Calculated properties

| compound | case | theory | remark | result |
|---|---|---|---|---|
| α-cristobalite SiO2(101) with 4.9 single silanols per nm² | Si atom (in H3O2Si; bonded to 2 H and O, and to O of the surface) of the adsorbed product of the step O-SiH3* + H2O2 → O-SiH2(OOH)* + H2 (earlier: SiH3(NiPr2) binds at O-H and loses NiPr2 as HNiPr2), coverage 0.61 per nm² | r2SCAN ΔSCF on r2SCAN+rVV10 geometries | its lab check passed, but had no case like this; the product may have lower forms | binding energy Eb of the silicon 2p3/2 level with respect to the vacuum level of the surface without adsorbates (calibrated to one measured line) 107.80 eV; XPS chemical shift of Si 2p3/2 from the substrate component -0.84 eV; Si 2p3/2 BE shift from the substrate line (initial-state part only) -0.93 eV; final-state contribution to the Si 2p3/2 core-level shift relative to the substrate peak 0.09 eV |
| hydroxylated monoclinic HfO2(-111), with 2.3 terminal OH and 2.3 bridging OH per nm² | band of the antisymmetric Hf-O stretch of OH bonded to two Hf (mixed with the Hf-F stretch of F bonded to Hf and W; one mode per cell) at the reacting site after the step O-H* + WF6 → O-WF5* + HF, 1.3 nm² cell | r2SCAN+rVV10 | such values missed their lab check in r2SCAN+rVV10; other bonds also changed, which the equation doesn't show; the product may have lower forms; less sure, as it couples to atoms that were held | vibrational frequency in the harmonic approximation 426 cm-1; harmonic frequency ω of the deuterated analog (D for H) 421 cm-1 |